Computed values

[DFT-HSE06] t-zirconium dioxide, interstitial Si atom, with the pure elements as reservoirs (remark: a lower state may be missing; not checked against measurements): formation energy with the Fermi level at midgap = -1.50 eV, lowest-formation-energy charge state at midgap = 4 e, formation energy at the VBM for charge state +4 = -12.98 eV
[RPBE on rescaled rev-vdW-DF2 geometries] C in place of one Ti atom 4.2 Å below the TiN(100) surface, C relaxes off the site (remark: the same calculation in rev-vdW-DF2 missed its lab check on pure metals; run without spin, though it may be magnetic): E_sub (C from CH4(g) − 2 H2(g), Ti to Ti(s)) = 8.18 eV
[HSE06 + transition-state theory with r²SCAN prefactors] one H substituting for O in amorphous In-Ga-Zn oxide (In:Ga:Zn = 2:1:3), mean over sites (remark: a learned potential made the glass; not checked against measurements; in r2SCAN it would probably ionise first at some sites): log10 of the hop rate (s⁻¹) for the lowest-barrier jump of metal-bound H to form a hydroxyl, charge state +1, 100 °C = -3.4, log10 of the hop rate (s⁻¹) for the lowest-barrier jump of metal-bound H to form a hydroxyl, charge state +1, 250 °C = 1.3, log10 of the hop rate (s⁻¹) for the lowest-barrier jump of metal-bound H to form a hydroxyl, charge state +1, 400 °C = 4.0
[ωB97X-D3(BJ)] pre-reactive complex of the abstraction ScCl3 + SiCl3 → ScCl2 + SiCl4 in the gas phase, doublet: ΔS(298 K, 1 bar) relative to separated reactants = -150.6 J/(mol K), additional inter-reactant Sc–Cl bond distance = 2.57 Å, Sc-Cl Mayer bond order (extra bond between the reactants) = 0.42, net Hirshfeld charge on the first reactant moiety = -0.22 e, summed atomic spin populations Σρ_spin of the reactant 1 fragment = 0.10